DFT results

When monoclinic Sc₇Y₃ [C2/m] is calculated with r2SCAN+rVV10, the computed band gap is 0.00 eV.

When the (11-20) surface of In2O3 [R-3] (8.3 Å film) is calculated with hybrid DFT (HSE06), the computed band gap is 2.45 eV. Measurements on bulk In2O3 (cubic, Ia-3) find a band gap of 2.8 eV (direct).

We ran WC on trigonal Ga₂AlFe₉ [P-3m1] and found that its computed band gap is 0.00 eV.

We ran HSE06+D3(BJ) on a sheet of TaMoSe4 [Cm] (1 layer) and found that its computed band gap is 0.56 eV.

We ran DFT (r2SCAN) on the orthorhombic ZnCu₅Sc₆ (010) surface [Cmmm] (film 6.8 angstroms in thickness) and found that its computed band gap is 0.00 eV.

We ran hybrid DFT (HSE06) on the (001) surface of Pt2AuAg8 [C2/m] (6.1 Å film) and found that its computed band gap is 0.00 eV.

When the tetragonal VTi₂CN₂ (001) surface [I4/mmm] (film 12.7 angstroms in thickness) is calculated with hybrid DFT (HSE06), the computed band gap is 0.00 eV.

We ran vdW-DF-cx on tetragonal RuSrGe₃ [I4mm] and found that its computed band gap is 0.00 eV.

We ran hybrid DFT (HSE06) on the monoclinic Sn₄Ni₂Pd (110) surface [C2/m] (film 7.8 angstroms in thickness) and found that its computed band gap is 0.00 eV.

When a thin film exposing the (001) face of AlBiO₃ (thickness ≈ 10 Å, indices referred to the ordered cell, Y substituted for the outermost Bi) is calculated with HISS+SOC, the computed band gap is 4.31 eV.

We ran mBEEF on tetragonal Fe₄WMoTi₆ [I4/mmm] and found that its computed band gap is 0.00 eV.

We ran optB88-vdW on tetragonal Ru₂ZrSi₂ [I4/mmm] and found that its computed band gap is 0.00 eV.

We ran hybrid DFT (HSE06) on the monoclinic RhIrW (010) surface [P2₁/m] (film 10.8 angstroms in thickness) and found that its computed band gap is 0.00 eV.

We ran HISS on the monoclinic HgCu₂GeS₃Se (010) surface [Cm] (film 7.8 angstroms in thickness) and found that its computed band gap is 2.51 eV.

When an ultrathin sheet of monoclinic TaHfSSe₃ [Pm] (1L) is calculated with HSE06+D3(BJ), the computed band gap is 0.00 eV.

We ran HSE03 on Ta4MoCr [P4/mmm] and found that its computed band gap is 0.00 eV.

We ran hybrid DFT (HSE06) on the monoclinic Al₃PAs₂ (100) surface [C2] (film 11.9 angstroms in thickness) and found that its computed band gap is 1.71 eV.

When Al11InP2Sb10 [Amm2] is calculated with hybrid DFT (HSE06), the computed band gap is 1.42 eV.

We ran DFT (r2SCAN) on the tetragonal AgAuMg₂Ba (100) surface [I4mm] (film 8.9 angstroms in thickness) and found that its computed band gap is 0.00 eV.

When the rhombohedral Cu₄NiCo (11-20) surface [R-3m] (film 3.8 angstroms in thickness) is calculated with DFT-PBEsol, the computed band gap is 0.00 eV.

When the (001) surface of MgYPd [Pnma] (8.6 Å film) is calculated with DFT-PBEsol, the computed band gap is 0.00 eV.

When monoclinic Mo₃Ta₃C₄N₂ [P2] is calculated with DFT (r2SCAN), the computed band gap is 0.00 eV.

We ran hybrid DFT (HSE06) on cubic CoRuY₂ [Fm-3m] and found that its computed band gap is 0.00 eV.

When HfPd5In4 [P4/mmm] is calculated with HISS, the computed band gap is 0.00 eV.